Relaxed structures from a DFT study of the step SiMe2(NMe2)2 → SiMe2(NMe2)* + NMe2* on bare α-Al2O3(0001)

They can include metastable forms, forms that only their symmetry keeps from distorting, and reference structures, such as a clean host or a free molecule. Many lattices were held, and may come from another functional. Learned potentials proposed many of the starting structures, and made any amorphous part.

A slab (56 Al, 6 C, 18 H, 2 N, 84 O and 1 Si atoms), relaxed in r2SCAN+rVV10 with the first 35 atoms held:
167
Lattice="12.5758 0 0 -6.2879 10.891 0 0 0 21" pbc="T T F"
Al 0.001 0 4.75
Al 8.085 1.556 4.75
Al 3.594 3.112 4.75
Al -0.897 4.668 4.75
Al 7.187 6.224 4.75
Al 2.696 7.78 4.75
Al -1.796 9.335 4.75
O 11.002 0.59 4.887
O 1.299 1.069 4.887
O 3.871 1.453 4.887
O 6.511 2.146 4.887
O 9.383 2.625 4.887
O -0.621 3.009 4.887
O 2.019 3.702 4.887
O 4.892 4.181 4.887
O 7.464 4.565 4.887
O -2.472 5.258 4.887
O 0.401 5.737 4.887
O 2.972 6.121 4.887
O 5.612 6.814 4.887
O -4.091 7.293 4.887
O -1.519 7.677 4.887
O 1.121 8.369 4.887
O 3.994 8.848 4.887
O 6.565 9.233 4.887
O -3.37 9.925 4.887
O -0.498 10.404 4.887
O 2.074 10.789 4.887
Al 5.391 1.038 5.752
Al 0.899 2.594 5.752
Al 8.984 4.149 5.752
Al 4.492 5.705 5.752
Al 0.001 7.261 5.752
Al -4.491 8.817 5.752
Al 3.594 10.373 5.752
Al 2.7 0.52 6.029
Al 10.787 2.082 6.03
Al 6.284 3.637 6.031
Al 1.796 5.184 6.033
Al -2.696 6.74 6.037
Al 5.393 8.29 6.036
Al 0.891 9.851 6.03
O 4.286 0.055 7.027
O 6.814 0.549 7.046
O 9.583 0.927 7.037
O -0.234 1.589 7.041
O 2.298 2.107 7.027
O 5.105 2.484 7.024
O 7.867 3.187 7.023
O 10.373 3.668 7.022
O 0.61 4.042 7.01
O 3.383 4.742 7.021
O 5.885 5.238 7.025
O 8.691 5.604 7.03
O -1.112 6.291 7.02
O 1.398 6.787 7.026
O 4.197 7.181 7.047
O 6.969 7.841 7.035
O -3.091 8.331 7.036
O -0.288 8.713 7.031
O 2.481 9.402 7.045
O 4.997 9.914 7.049
O -4.758 10.253 7.015
Al 8.081 1.603 7.9
Al 3.595 3.12 7.924
Al -0.899 4.673 7.909
Al 7.178 6.216 7.938
Al -1.801 9.325 7.934
Al -6.221 10.861 7.918
Al 2.668 7.765 7.951
Al 3.589 10.374 8.244
Al 5.379 1.021 8.327
Al 4.487 5.715 8.341
Al -0.013 7.257 8.337
Al -4.488 8.792 8.346
Al 0.911 2.594 8.358
Al 8.986 4.166 8.366
O -0.622 3.236 9.143
O 1.06 0.938 9.193
O 3.883 1.645 9.217
O 6.692 2.02 9.186
O 9.196 2.49 9.221
O 2.217 3.606 9.173
O 4.707 4.09 9.219
O 7.451 4.777 9.207
O -2.285 5.159 9.199
O 0.213 5.65 9.216
O 2.979 6.353 9.235
O 5.779 6.707 9.24
O 8.296 7.182 9.246
O -1.518 7.876 9.239
O 1.283 8.254 9.228
O 6.567 9.444 9.217
O -3.209 9.804 9.23
O -0.685 10.297 9.232
O 3.803 8.838 9.288
O 8.47 0.07 9.369
O 11.002 0.458 9.388
Al 2.654 0.532 10.233
Al 10.868 2.175 10.159
Al 6.271 3.647 10.215
Al 1.768 5.15 10.235
Al -2.708 6.694 10.251
Al 5.415 8.298 10.274
Al 0.865 9.82 10.281
Al 8.019 1.596 10.468
Al 3.536 3.099 10.503
Al -0.89 4.657 10.492
Al 7.202 6.19 10.53
Al -1.825 9.314 10.51
Al 0 0.04 10.576
Al 2.672 7.766 10.56
Al 3.583 10.364 10.831
O 6.907 0.468 11.322
O -0.39 1.598 11.33
O 2.399 1.998 11.287
O 7.669 3.095 11.316
O 10.518 3.551 11.276
O 0.612 4.204 11.301
O 5.088 2.701 11.352
O 3.177 4.631 11.363
O 6.056 5.105 11.388
O 8.707 5.736 11.396
O -1.311 6.161 11.391
O 1.555 6.654 11.393
O 4.213 7.354 11.375
O 6.795 7.725 11.395
O -2.927 8.195 11.383
O -0.306 8.902 11.399
O 2.294 9.324 11.355
O 5.137 9.798 11.352
O -4.779 10.463 11.395
O -2.236 10.833 11.375
Al 5.324 1.037 11.468
Al 4.478 5.693 11.502
Al -0.021 7.238 11.522
Al -4.493 8.806 11.527
O 9.482 1.114 11.616
Al 8.983 4.093 11.832
Al 0.912 2.622 11.99
Si 9.376 1.432 13.286
N 9.151 3.265 13.602
H 1.589 10.444 13.622
H 4.836 10.726 13.743
N 1.038 2.738 13.802
H 7.034 3.312 13.782
H -1.328 3.596 13.793
H 6.95 1.035 13.862
H 0.816 4.818 13.862
C 7.917 0.565 14.036
H 1.569 0.716 13.989
H -0.806 1.474 13.956
C 10.896 0.838 14.124
C 10.326 3.844 14.318
C 7.913 3.587 14.367
H -2.358 4.932 14.361
C 1.664 1.662 14.534
C 1.21 4.001 14.475
H 7.885 4.667 14.543
H 2.746 1.837 14.696
H 2.274 4.232 14.675
H 8.074 0.498 15.118
H 10.715 0.763 15.202
H 7.894 3.078 15.335
H 10.388 3.456 15.34
H 1.214 1.519 15.533
H 0.697 4.025 15.455

A slab (56 Al, 6 C, 18 H, 2 N, 84 O and 1 Si atoms), relaxed in rev-vdW-DF2 with the first 35 atoms held:
167
Lattice="12.5758 0 0 -6.2879 10.891 0 0 0 21" pbc="T T F"
Al 0.001 0 4.75
Al 8.085 1.556 4.75
Al 3.594 3.112 4.75
Al -0.897 4.668 4.75
Al 7.187 6.224 4.75
Al 2.696 7.78 4.75
Al -1.796 9.335 4.75
O 11.002 0.59 4.887
O 1.299 1.069 4.887
O 3.871 1.453 4.887
O 6.511 2.146 4.887
O 9.383 2.625 4.887
O -0.621 3.009 4.887
O 2.019 3.702 4.887
O 4.892 4.181 4.887
O 7.464 4.565 4.887
O -2.472 5.258 4.887
O 0.401 5.737 4.887
O 2.972 6.121 4.887
O 5.612 6.814 4.887
O -4.091 7.293 4.887
O -1.519 7.677 4.887
O 1.121 8.369 4.887
O 3.994 8.848 4.887
O 6.565 9.233 4.887
O -3.37 9.925 4.887
O -0.498 10.404 4.887
O 2.074 10.789 4.887
Al 5.391 1.038 5.752
Al 0.899 2.594 5.752
Al 8.984 4.149 5.752
Al 4.492 5.705 5.752
Al 0.001 7.261 5.752
Al -4.491 8.817 5.752
Al 3.594 10.373 5.752
Al 2.7 0.52 6.051
Al 10.787 2.082 6.052
Al 6.284 3.637 6.053
Al 1.796 5.185 6.056
Al -2.696 6.74 6.059
Al 5.393 8.29 6.059
Al 0.891 9.85 6.052
O 4.284 0.056 7.048
O 2.298 2.105 7.048
O 5.107 2.485 7.045
O 7.865 3.188 7.044
O 10.373 3.666 7.044
O 0.611 4.043 7.032
O 3.381 4.743 7.043
O 5.885 5.235 7.046
O -1.115 6.291 7.042
O 1.399 6.784 7.048
O -4.757 10.255 7.037
O 6.815 0.546 7.068
O 9.586 0.93 7.059
O -0.236 1.591 7.063
O 8.693 5.605 7.052
O 4.198 7.183 7.07
O 6.967 7.842 7.057
O -3.091 8.329 7.058
O -0.286 8.715 7.053
O 2.478 9.402 7.066
O 4.998 9.91 7.069
Al 8.082 1.601 7.93
Al -0.899 4.672 7.939
Al -6.223 10.862 7.949
Al 3.595 3.12 7.952
Al 7.179 6.217 7.966
Al 2.668 7.765 7.98
Al -1.801 9.326 7.962
Al 3.59 10.373 8.277
Al 5.379 1.022 8.363
Al 0.911 2.594 8.39
Al 8.986 4.165 8.4
Al 4.486 5.714 8.379
Al -0.013 7.257 8.373
Al -4.488 8.794 8.383
O 1.063 0.939 9.235
O 6.692 2.025 9.228
O -0.623 3.234 9.187
O 2.216 3.61 9.214
O 7.449 4.775 9.25
O -2.286 5.161 9.243
O 3.881 1.644 9.258
O 9.2 2.49 9.264
O 4.709 4.088 9.261
O 0.216 5.649 9.258
O 2.976 6.351 9.279
O 5.78 6.711 9.283
O 8.299 7.182 9.289
O -1.521 7.874 9.282
O 1.283 8.257 9.271
O 3.807 8.834 9.331
O 6.566 9.444 9.261
O -3.209 9.81 9.273
O -0.68 10.296 9.274
O 8.468 0.069 9.411
O 11.006 0.458 9.432
Al 10.865 2.174 10.218
Al 2.657 0.533 10.28
Al 6.27 3.646 10.265
Al 1.768 5.151 10.284
Al -2.708 6.695 10.301
Al 5.418 8.298 10.323
Al 0.865 9.821 10.328
Al 8.022 1.599 10.522
Al -0.889 4.657 10.548
Al 0.004 0.041 10.631
Al 3.537 3.101 10.554
Al 7.202 6.192 10.582
Al 2.671 7.764 10.613
Al -1.824 9.315 10.562
Al 3.586 10.363 10.893
O 6.913 0.467 11.391
O -0.393 1.597 11.402
O 2.403 1.997 11.352
O 5.087 2.71 11.425
O 7.665 3.095 11.386
O 10.52 3.55 11.351
O 0.614 4.206 11.371
O 3.172 4.629 11.436
O 4.213 7.361 11.447
O 2.29 9.323 11.423
O 5.143 9.796 11.423
O -2.241 10.831 11.446
O 6.062 5.103 11.459
O 8.707 5.746 11.464
O -1.317 6.159 11.464
O 1.559 6.651 11.466
O 6.79 7.723 11.467
O -2.92 8.193 11.455
O -0.305 8.91 11.471
O -4.775 10.469 11.47
Al 5.324 1.039 11.558
Al 4.478 5.694 11.6
Al -0.022 7.24 11.615
Al -4.492 8.806 11.622
O 9.488 1.118 11.684
Al 8.981 4.099 11.915
Al 0.916 2.621 12.073
Si 9.376 1.421 13.372
N 9.138 3.271 13.702
H 1.594 10.408 13.697
H 4.859 10.715 13.813
H 6.936 1.004 13.95
N 1.06 2.729 13.899
H 7.009 3.29 13.871
H -1.334 3.608 13.907
H 0.828 4.82 13.964
C 7.914 0.535 14.121
H 1.6 0.696 14.073
H -0.793 1.479 14.057
C 10.908 0.826 14.213
C 10.309 3.849 14.433
C 7.888 3.579 14.463
H -2.38 4.946 14.486
C 1.713 1.652 14.614
C 1.25 3.997 14.566
H 7.845 4.667 14.64
H 2.809 1.831 14.739
H 2.33 4.235 14.728
H 8.075 0.463 15.211
H 10.717 0.734 15.296
H 7.872 3.068 15.44
H 10.367 3.451 15.461
H 1.295 1.514 15.638
H 0.771 4.019 15.573

A slab (56 Al, 6 C, 18 H, 2 N, 84 O and 1 Si atoms), relaxed in PBEsol with the first 35 atoms held:
167
Lattice="12.5758 0 0 -6.2879 10.891 0 0 0 21" pbc="T T F"
Al 0.001 0 4.75
Al 8.085 1.556 4.75
Al 3.594 3.112 4.75
Al -0.897 4.668 4.75
Al 7.187 6.224 4.75
Al 2.696 7.78 4.75
Al -1.796 9.335 4.75
O 11.002 0.59 4.887
O 1.299 1.069 4.887
O 3.871 1.453 4.887
O 6.511 2.146 4.887
O 9.383 2.625 4.887
O -0.621 3.009 4.887
O 2.019 3.702 4.887
O 4.892 4.181 4.887
O 7.464 4.565 4.887
O -2.472 5.258 4.887
O 0.401 5.737 4.887
O 2.972 6.121 4.887
O 5.612 6.814 4.887
O -4.091 7.293 4.887
O -1.519 7.677 4.887
O 1.121 8.369 4.887
O 3.994 8.848 4.887
O 6.565 9.233 4.887
O -3.37 9.925 4.887
O -0.498 10.404 4.887
O 2.074 10.789 4.887
Al 5.391 1.038 5.752
Al 0.899 2.594 5.752
Al 8.984 4.149 5.752
Al 4.492 5.705 5.752
Al 0.001 7.261 5.752
Al -4.491 8.817 5.752
Al 3.594 10.373 5.752
Al 2.7 0.52 6.043
Al 10.787 2.082 6.044
Al 6.285 3.637 6.045
Al 1.795 5.184 6.047
Al 5.394 8.291 6.049
Al 0.892 9.851 6.043
Al -2.697 6.739 6.051
O 4.284 0.056 7.04
O 9.587 0.929 7.047
O 2.299 2.105 7.039
O 5.106 2.485 7.037
O 7.865 3.188 7.036
O 10.371 3.666 7.034
O 0.611 4.043 7.024
O 3.382 4.744 7.032
O 5.884 5.236 7.035
O 8.693 5.605 7.042
O -1.112 6.292 7.032
O 1.399 6.785 7.039
O 6.967 7.842 7.048
O -3.091 8.329 7.048
O -0.286 8.715 7.044
O -4.757 10.253 7.027
O 6.814 0.548 7.058
O -0.234 1.592 7.053
O 4.199 7.182 7.058
O 2.479 9.402 7.055
O 4.999 9.91 7.059
Al 8.084 1.6 7.918
Al 3.593 3.122 7.941
Al -0.901 4.672 7.927
Al -6.223 10.864 7.936
Al 7.179 6.215 7.953
Al 2.672 7.767 7.967
Al -1.801 9.326 7.951
Al 5.38 1.025 8.34
Al 3.591 10.374 8.262
Al 0.909 2.594 8.38
Al 8.986 4.164 8.387
Al 4.487 5.714 8.355
Al -0.01 7.257 8.352
Al -4.489 8.793 8.361
O 1.064 0.938 9.215
O 3.887 1.643 9.248
O 6.69 2.023 9.213
O 9.198 2.489 9.245
O -0.625 3.236 9.17
O 2.217 3.608 9.195
O 4.707 4.095 9.244
O 7.45 4.776 9.228
O -2.284 5.159 9.221
O 0.216 5.653 9.245
O 6.57 9.442 9.244
O 2.983 6.351 9.26
O 5.776 6.705 9.265
O 8.298 7.184 9.272
O -1.512 7.874 9.264
O 1.283 8.255 9.253
O 3.805 8.836 9.307
O -3.212 9.803 9.256
O -0.683 10.304 9.257
O 8.47 0.072 9.387
O 11.009 0.458 9.409
Al 10.863 2.172 10.203
Al 6.273 3.648 10.247
Al 2.652 0.533 10.268
Al 1.769 5.149 10.269
Al -2.707 6.689 10.283
Al 5.415 8.3 10.304
Al 0.869 9.824 10.31
Al 8.027 1.6 10.503
Al 3.533 3.102 10.537
Al -0.89 4.652 10.527
Al -1.823 9.314 10.543
Al 0.002 0.044 10.606
Al 7.204 6.189 10.561
Al 2.673 7.769 10.591
Al 3.588 10.365 10.866
O 2.4 1.998 11.331
O 10.52 3.549 11.327
O 0.614 4.206 11.348
O 6.919 0.466 11.362
Al 5.323 1.039 11.433
O -0.392 1.599 11.372
O 5.089 2.714 11.391
O 7.666 3.096 11.362
O 3.169 4.631 11.406
O 6.066 5.1 11.428
O 8.709 5.743 11.435
O -1.32 6.155 11.431
O 1.564 6.649 11.431
O 4.215 7.369 11.416
O 6.787 7.721 11.433
O -2.916 8.186 11.423
O -0.301 8.913 11.437
O 2.293 9.327 11.396
O 5.143 9.798 11.394
O -4.777 10.472 11.439
O -2.245 10.83 11.414
Al 4.48 5.697 11.477
Al -0.022 7.238 11.499
Al -4.49 8.805 11.509
O 9.496 1.123 11.647
Al 8.981 4.098 11.887
Al 0.913 2.621 12.05
Si 9.389 1.433 13.336
H 1.615 10.421 13.633
N 9.138 3.272 13.669
H 4.909 10.769 13.724
H 7.014 3.287 13.814
H 6.958 1.014 13.9
N 1.026 2.72 13.873
H -1.338 3.613 13.891
H 0.809 4.81 13.941
H -0.787 1.543 14.027
C 7.935 0.543 14.072
H 1.572 0.692 14.05
C 10.927 0.858 14.16
C 7.891 3.556 14.423
C 10.293 3.84 14.412
H -2.401 4.935 14.488
C 1.626 1.639 14.616
C 1.17 3.974 14.566
H 7.846 4.639 14.635
H 2.704 1.829 14.838
H 2.233 4.196 14.825
H 8.096 0.456 15.161
H 10.733 0.72 15.238
H 7.863 3.015 15.385
H 10.348 3.423 15.434
H 0.608 3.992 15.531
H 1.125 1.473 15.598
